{"formula": "tetragonal BiOF(001)/α-SrTa2O6(001) interface", "xc": "r2SCAN+rVV10 with HSE06 band edges", "VBM of BiOF relative to SrTa2O6 [eV]": -0.0371, "CBM of BiOF relative to SrTa2O6 [eV]": -0.637}
{"formula": "InSe(0001) (P-6m2)/anti-Ruddlesden–Popper Ca4Bi2O(001) interface", "xc": "r2SCAN+rVV10 with HSE06 band edges", "VBM of InSe relative to Ca4Bi2O [eV]": -1.72, "CBM of InSe relative to Ca4Bi2O [eV]": -1.54}
{"formula": "R-3m NaHF2(01-12) on C2/c BiVO4(010)", "xc": "r2SCAN+rVV10 with HSE06 band edges", "VBM of NaHF2 relative to BiVO4 [eV]": -3.06, "CBM of NaHF2 relative to BiVO4 [eV]": 3.21}
{"formula": "rock-salt LiF(100)/tetragonal HfO2(001) interface", "xc": "r2SCAN+rVV10 with HSE06 band edges", "VBM of LiF relative to HfO2 [eV]": -2.08, "CBM of LiF relative to HfO2 [eV]": 3.47}
{"formula": "P21/c NdS2(100) on Fd-3m Ge(100)", "xc": "r2SCAN+rVV10 with HSE06 band edges", "remark": "4f levels left out", "VBM of NdS2 relative to Ge [eV]": -1.38, "CBM of NdS2 relative to Ge [eV]": -1.04}
{"formula": "cubic Ar(100)/monoclinic SrSiO3(11-1) interface", "xc": "r2SCAN+rVV10 with HSE06 band edges", "VBM of Ar relative to SrSiO3 [eV]": -3.11, "CBM of Ar relative to SrSiO3 [eV]": 0.844}
{"formula": "trigonal CaO2H2(0001)/hexagonal ZnO(0001)A interface, fit 2", "xc": "r2SCAN+rVV10 with HSE06 band edges", "VBM of CaO2H2 relative to ZnO [eV]": -1.45, "CBM of CaO2H2 relative to ZnO [eV]": 2.17}
{"formula": "orthorhombic PbBi2S4(001)/cubic CdTe(110) interface", "xc": "r2SCAN+rVV10 with HSE06 band edges", "VBM of PbBi2S4 relative to CdTe [eV]": -0.799, "CBM of PbBi2S4 relative to CdTe [eV]": -0.808}
{"formula": "Pm-3m CsAu(100) on Fd-3m Si(100)", "xc": "r2SCAN+rVV10 with HSE06 band edges", "VBM of CsAu relative to Si [eV]": -0.518, "CBM of CsAu relative to Si [eV]": -0.564}
{"formula": "tetragonal AlInP2(100) [zincblende (110)]/cubic BaSnO3(100) interface, fit 4", "xc": "r2SCAN+rVV10 with HSE06 band edges", "VBM of AlInP2 relative to BaSnO3 [eV]": 1.71, "CBM of AlInP2 relative to BaSnO3 [eV]": 1.31}
{"formula": "orthorhombic Ba2ZnAs2(010)/γ-AgI(110) interface", "xc": "r2SCAN+rVV10 with HSE06 band edges", "VBM of Ba2ZnAs2 relative to AgI [eV]": 1.93, "CBM of Ba2ZnAs2 relative to AgI [eV]": 0.773}
{"formula": "stannite Cu2CdSnTe4(101)/chalcopyrite CuBS2(110) interface", "xc": "r2SCAN+rVV10 with HSE06 band edges", "VBM of Cu2CdSnTe4 relative to CuBS2 [eV]": 0.900, "CBM of Cu2CdSnTe4 relative to CuBS2 [eV]": -1.32}
{"formula": "F-43m SiC(110) on I-42d ZnGeP2(110)", "xc": "r2SCAN+rVV10 with HSE06 band edges", "VBM of SiC relative to ZnGeP2 [eV]": -1.04, "CBM of SiC relative to ZnGeP2 [eV]": -0.679}
{"formula": "hexagonal ZnS(10-10) [4H polytype]/cubic PbSe(111) interface", "xc": "r2SCAN+rVV10 with HSE06 band edges", "VBM of ZnS relative to PbSe [eV]": -1.86, "CBM of ZnS relative to PbSe [eV]": 1.27}
{"formula": "trigonal ZrS2(0001)/cubic CaTe(100) interface", "xc": "r2SCAN+rVV10 with HSE06 band edges", "VBM of ZrS2 relative to CaTe [eV]": -1.77, "CBM of ZrS2 relative to CaTe [eV]": -2.12}
{"formula": "orthorhombic Sb2Se3(100)/half-Heusler HoAuSn(110) interface", "xc": "r2SCAN+rVV10 with HSE06 band edges", "remark": "4f levels left out", "VBM of Sb2Se3 relative to HoAuSn [eV]": -1.10, "CBM of Sb2Se3 relative to HoAuSn [eV]": 0.202}
{"formula": "orthorhombic Ta3N5(001)/GaSe(0001) (P63/mmc) interface", "xc": "r2SCAN+rVV10 with HSE06 band edges", "VBM of Ta3N5 relative to GaSe [eV]": 0.359, "CBM of Ta3N5 relative to GaSe [eV]": 0.800}
{"formula": "P-3m1 La2O2Se(0001) on F-43m GaAs(111)A, fit 2", "xc": "r2SCAN+rVV10 with HSE06 band edges", "VBM of La2O2Se relative to GaAs [eV]": -1.84, "CBM of La2O2Se relative to GaAs [eV]": 0.116}
{"formula": "hexagonal MoSe2(0001)/cubic YN(100) interface", "xc": "r2SCAN+rVV10 with HSE06 band edges", "VBM of MoSe2 relative to YN [eV]": -0.664, "CBM of MoSe2 relative to YN [eV]": -0.327}
{"formula": "rhombohedral TiNb3O6(11-20)/monoclinic LaNbO4(110) interface, fit 2", "xc": "r2SCAN+rVV10 with HSE06 band edges", "VBM of TiNb3O6 relative to LaNbO4 [eV]": 1.24, "CBM of TiNb3O6 relative to LaNbO4 [eV]": -2.67}
{"formula": "cubic Ar(100)/cubic SrO(100) interface", "xc": "r2SCAN+rVV10 with HSE06 band edges", "VBM of Ar relative to SrO [eV]": -6.46, "CBM of Ar relative to SrO [eV]": -0.826}
{"formula": "hexagonal MoSe2(0001)/hexagonal GaS(0001) interface", "xc": "r2SCAN+rVV10 with HSE06 band edges", "VBM of MoSe2 relative to GaS [eV]": 0.910, "CBM of MoSe2 relative to GaS [eV]": 0.0337}
{"formula": "orthorhombic BaI2(101)/cubic CsF(110) interface", "xc": "r2SCAN+rVV10 with HSE06 band edges", "VBM of BaI2 relative to CsF [eV]": 2.27, "CBM of BaI2 relative to CsF [eV]": -1.18}
{"formula": "hexagonal CdS(10-10)/apatite Ca5P3O12F(11-20) interface", "xc": "r2SCAN+rVV10 with HSE06 band edges", "VBM of CdS relative to Ca5P3O12F [eV]": 1.82, "CBM of CdS relative to Ca5P3O12F [eV]": -3.53}
{"formula": "I-42m Cu2ZnSiTe4(110) on P4/nmm NdOBr(001), fit 2", "xc": "r2SCAN+rVV10 with HSE06 band edges", "remark": "4f levels left out", "VBM of Cu2ZnSiTe4 relative to NdOBr [eV]": 3.16, "CBM of Cu2ZnSiTe4 relative to NdOBr [eV]": -1.45}
{"formula": "tetragonal AuI(001)/cubic AlP(110) interface", "xc": "r2SCAN+rVV10 with HSE06 band edges", "VBM of AuI relative to AlP [eV]": 0.962, "CBM of AuI relative to AlP [eV]": 0.799}
{"formula": "rhombohedral TlBiS2(01-12)/hexagonal WSe2(0001) interface", "xc": "r2SCAN+rVV10 with HSE06 band edges", "VBM of TlBiS2 relative to WSe2 [eV]": -0.157, "CBM of TlBiS2 relative to WSe2 [eV]": -1.18}
{"formula": "tetragonal Sr4P2O(001)/hexagonal MoSe2(0001) interface", "xc": "r2SCAN+rVV10 with HSE06 band edges", "VBM of Sr4P2O relative to MoSe2 [eV]": 0.602, "CBM of Sr4P2O relative to MoSe2 [eV]": 1.11}
{"formula": "cubic ZrOS(110)/orthorhombic CaZrO3(001) interface", "xc": "r2SCAN+rVV10 with HSE06 band edges", "VBM of ZrOS relative to CaZrO3 [eV]": 1.48, "CBM of ZrOS relative to CaZrO3 [eV]": -0.667}
{"formula": "P-1 HfZrO4(001) [baddeleyite (001)] on C2/c BiVO4(010), fit 2", "xc": "r2SCAN+rVV10 with HSE06 band edges", "VBM of HfZrO4 relative to BiVO4 [eV]": -0.556, "CBM of HfZrO4 relative to BiVO4 [eV]": 1.67}
{"formula": "I-42d AgGaS2(110) on Cmcm Ta3N5(001)", "xc": "r2SCAN+rVV10 with HSE06 band edges", "VBM of AgGaS2 relative to Ta3N5 [eV]": 0.268, "CBM of AgGaS2 relative to Ta3N5 [eV]": 0.304}
{"formula": "rock-salt MgO(100)/tetragonal CdZnTe2(001) [zincblende (100)] interface", "xc": "r2SCAN+rVV10 with HSE06 band edges", "VBM of MgO relative to CdZnTe2 [eV]": -2.24, "CBM of MgO relative to CdZnTe2 [eV]": 2.92}